## CaCuBi(10-10) [P-62m], thickness t = 6.2 Å
DFT-r2SCAN results
electron work function: 2.76 eV

## FeCo2Pt(100) [I-4m2], thickness t = 3.6 Å
DFT-PBEsol results
electron work function: 4.88 eV

## CoAuIn(11-20) [P3m1], thickness t = 8.9 Å
DFT-PBEsol results
electron work function: 4.52 eV

## Hf2ZrN2(11-20) [R3m], thickness t = 9.6 Å
DFT-PBEsol results
electron work function: 3.41 eV

## CaLaYAg(110) [P4mm], thickness t = 12.8 Å
r2SCAN+D3(BJ)-ATM results
electron work function: 2.89 eV

## SrCu2In5(001) [C2/m], thickness t = 4.0 Å
DFT (LDA) results
electron work function: 4.14 eV

## La6In2Sb, thin film exposing the (10-10) face, with a thickness of about 8 Å, orientation given in the ordered crystal's own axes
vdW-DF3-opt2 results
electron work function: 3.37 eV

## TiSbSe4, two-dimensional structure
DFT-r2SCAN results
electron work function: 5.73 eV